NiPtCuAl in No. 216 was studied in DFT (r2SCAN), where its local magnetic moment on Ni equals 0.20 μB and its local magnetic moment on Pt equals 0.04 μB.